Simulation summary

(1 1 0) cubic Mg-Li-Sn compound MgLiSn surface in F-43m, #216, 6.7 Å thin film | DFT-PBE | N(E) within ~0.2 eV of EF: 0.653 states/eV per atom
rhombohedral cobalt manganese nitride (CoMnN₂) in R3m, #160 | DFT-PBEsol | N(E) within ~0.2 eV of EF: 0.763 states/eV per atom | average electron speed at the Fermi level: 2.459 10⁵ m/s
orthorhombic Au-Cu-Sn compound AuCuSn₈ in C222, #21 | RPBE (remark: doubtful) | N(E) within ~0.2 eV of EF: 0.496 states/eV per atom
HfZr2CN2 in Imm2, (010) surface, 4.6 Å film | DFT-PBEsol | N(E) within ~0.2 eV of EF: 0.480 states/eV per atom
(11-20) hexagonal Mo-Os compound MoOs surface in P-6m2, #187, 8.3 Å thin film | DFT-PBE | N(E) within ~0.2 eV of EF: 0.822 states/eV per atom
PdPt in P4/nmm | DFT (LDA) | N(E) within ~0.2 eV of EF: 1.868 states/eV per atom
hexagonal hafnium molybdenum nitride (HfMoN₂) in P-6m2, #187, (11-20) face, 8.9 Å thin film | DFT-PBE | N(E) within ~0.2 eV of EF: 0.608 states/eV per atom
rhombohedral Mg-Zr compound MgZr in R-3m, #166 | optB88-vdW | N(E) within ~0.2 eV of EF: 0.583 states/eV per atom | average electron speed at the Fermi level: 4.330 10⁵ m/s
(0 1 0) orthorhombic W-Ta compound WTa surface in Cmmm, #65, 13.7 Å thin film | DFT-PBEsol | N(E) within ~0.2 eV of EF: 0.818 states/eV per atom
tetragonal zirconium tantalum carbide (ZrTaC₂) in P4/mmm, #123, (1 1 0) face, 9.1 Å thin film | DFT-r2SCAN | N(E) within ~0.2 eV of EF: 0.203 states/eV per atom
Ni3In2Bi2 in C2/m | DFT-r2SCAN | N(E) within ~0.2 eV of EF: 0.471 states/eV per atom
Ag-In compound Ag₂In₅, thin (001)-oriented layer, t_film ≈ 7 Å, surface ∥ parent {210}_cubic | DFT-PBEsol (remark: doubtful) | N(E) within ~0.2 eV of EF: 0.391 states/eV per atom
CrAu4 in I4/m, (110) surface, 9.3 Å film | DFT-r2SCAN | N(E) within ~0.2 eV of EF: 0.382 states/eV per atom | spin polarization near the Fermi level: 25.56 % | max. atomic spin moment ms: 3.921 μB
(1 1 0) orthorhombic Fe-Pt-Co compound Fe₂PtCo surface in Pmmm, #47, 8.5 Å thin film | DFT-PBEsol | N(E) within ~0.2 eV of EF: 0.887 states/eV per atom | spin polarization near the Fermi level: -61.26 % | max. atomic spin moment ms: 2.927 μB
(1 0 0) monoclinic W-Mo compound W₂Mo₅ surface in C2/m, #12, 14.0 Å thin film | DFT (LDA) | N(E) within ~0.2 eV of EF: 0.744 states/eV per atom
(11-20) trigonal MoSiC₂ surface in P3m1, #156, 6.2 Å thin film | DFT-PBEsol | N(E) within ~0.2 eV of EF: 0.353 states/eV per atom
(1 1 1) L12 Ni₃Ga surface, 8.1 Å thin film | WC | N(E) within ~0.2 eV of EF: 0.991 states/eV per atom | spin polarization near the Fermi level: -38.75 % | max. atomic spin moment ms: 0.304 μB
orthorhombic nickel silicide (NiSi) in Pmmn, #59, (1 0 0) face, 10.4 Å thin film | DFT-r2SCAN | N(E) within ~0.2 eV of EF: 0.364 states/eV per atom
(0 0 1) tetragonal Pt-Pd compound PtPd₂ surface in I4/mmm, #139, 11.9 Å thin film | WC | N(E) within ~0.2 eV of EF: 2.105 states/eV per atom
NiCu in P-6m2 | DFT-PBE (remark: doubtful) | N(E) within ~0.2 eV of EF: 0.823 states/eV per atom
(11-20) hexagonal CuGa₂SiN₄ surface in P-6m2, #187, 8.0 Å thin film | DFT-PBEsol | N(E) within ~0.2 eV of EF: 0.224 states/eV per atom
hexagonal hafnium nitride (HfN) in P6₃/mmc, #194, (10-10) face, 8.1 Å thin film | DFT-PBE | N(E) within ~0.2 eV of EF: 0.334 states/eV per atom
bcc Fe in Im-3m, (110) surface, 17.7 Å film | DFT-PBE | N(E) within ~0.2 eV of EF: 1.035 states/eV per atom | spin polarization near the Fermi level: 28.78 % | max. atomic spin moment ms: 2.488 μB
(1 1 0) orthorhombic Ta-Ga-Al compound Ta₂GaAl surface in Pmmm, #47, 11.6 Å thin film | DFT-PBEsol | N(E) within ~0.2 eV of EF: 0.530 states/eV per atom
cubic In-Bi compound InBi in F-43m, #216 | PW91 (remark: doubtful) | N(E) within ~0.2 eV of EF: 0.100 states/eV per atom
Zr3Si2, (100) film, about 11 Å thick | DFT (LDA) | N(E) within ~0.2 eV of EF: 0.987 states/eV per atom
(10-10) trigonal Ag-Pd-Au-Sn compound AgPd₂AuSn₂ surface in P-3m1, #164, 4.0 Å thin film | DFT-r2SCAN | N(E) within ~0.2 eV of EF: 0.442 states/eV per atom
monoclinic zirconium titanium silicide (ZrTiSi₂) in P2₁/m, #11, (1 0 0) face, 15.4 Å thin film | DFT-PBEsol | N(E) within ~0.2 eV of EF: 0.523 states/eV per atom
hexagonal vanadium molybdenum nitride (VMoN₂) in P6₃/mmc, #194 | DFT (LDA) | N(E) within ~0.2 eV of EF: 0.301 states/eV per atom
(1 0 0) orthorhombic NiGe surface, 5.3 Å thin film | DFT-PBEsol | N(E) within ~0.2 eV of EF: 0.628 states/eV per atom
Ru2PtNi in C2/m, (010) surface, 6.7 Å film | r2SCAN+rVV10 | N(E) within ~0.2 eV of EF: 1.644 states/eV per atom
orthorhombic tungsten telluride (WTe₂) in Pmn2₁, #31, 2D sheet, 1L | DFT (LDA) | N(E) within ~0.2 eV of EF: 0.179 states/eV per atom